{"formula": "Al2MgCaLiSbTe4", "sg": "P1", "xc": "r²SCAN+rVV10", "net moment [μB/atom]": 0.00}
{"formula": "ZrCoH3", "sg": "Cmcm", "xc": "DFT (r2SCAN)", "net moment [μB/atom]": 0.00}